First-principles data

PBEsol gives Al3GaP2As2 (space group I4/mmm) a density of 4.378 g/cm³, a mean nearest-neighbour (NN) spacing of 2.572 Å, a lattice parameter along the a axis of 5.156 Å, a unit cell dimension c of 10.35 Å, an Al–neighbour distance averaged over the 6 closest atoms of 2.578 Å and a Ga–neighbour distance averaged over the 6 closest atoms of 2.589 Å.

r²SCAN predicts that the neutral V_Mg defect (next to 2 Ga and 10 Mg) in intermetallic Mg₁₄CrGa (space group #187) (32-site supercell, all Δμ = 0 relative to the elemental phases) (remark: doubtful) has a formation enthalpy of 1.0 eV.

HSE06 gives a (110)-oriented surface of rubidium silver rhodium chloride (Rb₂AgRhCl₆) (space group #225) (10.5 Å slab) a calculated E_g^dir of 1.647 eV.

r²SCAN predicts that a (100)-oriented surface of vanadium molybdenum boride (V₂MoB₄) (space group #71) (4.5 Å slab) has a N(E) within ~0.2 eV of E_F of 0.302 states/eV per atom.

MGGAC gives HfWAs2 (space group Pmc21) a N(E) within ~0.4 eV of E_F of 0.342 states/eV per atom.

SOGGA gives a film with its surfaces parallel to the (100) planes of intermetallic MoIr₈ (film thickness ~8 Å, {110}-oriented with respect to the parent cubic axes) an electron work function of 4.9 eV.

BLYP gives As1 Bi3 Te3(010) (space group #11) (4.3 Å slab) an ionisation energy of 4.4 eV.

LDA predicts that the B_Ge defect in ordered Sn₀.₅Ge₀.₅O₂ (space group #65) (1 out of 8) (remark: doubtful) has a net magnetic moment of the simulation cell (spin only) of 0.000 μB and a largest atomic spin magnetic moment of 0.000 μB.

r2SCAN+rVV10 gives a (110)-oriented surface of magnesium nickel hydride (MgNi₂H₃) (space group #64) (9.9 Å slab) an electron work function of 4.1 eV.

r²SCAN predicts that Pb substituting for Ag in HfZrAg (space group P4/nmm) (1 in 8) has a lattice parameter along the a axis of 3.165 Å, a unit cell dimension c of 12.73 Å, a ⟨d_NN⟩ (dopant site, 12-fold coordination) of 3.093 Å and a change in average atomic volume of 1.774 %.

r²SCAN gives the (100) surface of Ca2PtO4 (space group Pbam) (14.3 Å film) an ionisation energy of 4.4 eV.

SCAN predicts that Fe4Si3Ge (space group Im-3m) has a volume of 10 Å³/atom.

PBEsol gives Mg1 Se2 Te1 Zn2(010) (space group #8) (6.2 Å slab) a surface energy per unit area of 0.4 J/m^2.

r²SCAN predicts that S4 Te2 V1 Zr2 (space group #8) has a N(E) within ~0.4 eV of E_F of 0.358 states/eV per atom, a spin polarization near the Fermi level of 60.23 % and a largest atomic spin magnetic moment of 1.509 μB.

WC gives InSn (space group I41/amd) a Fermi velocity averaged over the Fermi surface of 11.85 10⁵ m/s.

r²SCAN gives the O_N defect (3-fold site) in a sheet of ditungsten trinitride (1 out of 21) a N(E) within ~0.4 eV of E_F of 0.300 states/eV per atom.